compound  symmetry  observed  theory  computed bandgap [eV]
double perovskite La2MgHfO6  -  -  HSE  6.19
Ag2MgGeS4  I-4, no. 82  -  HSE  2.43
KNa2Sb  Fm-3m, no. 225  band gap = 1.0 eV (cubic, AlCu2Mn type, p-type)  HSE  1.50
Nb2S  P4/nmm, no. 129  -  r²SCAN+rVV10  0.00
Cu2HgSnTeSe3  Cm, no. 8  -  HSE  0.29
ZrNiIr  P63/mmc  -  r²SCAN  0.00
Zn3TeS2  Cmc21, no. 36  -  G0W0 with spin-orbit coupling  3.09
Rb24La7NbSb16O48  Cm, no. 8  -  HSE  1.41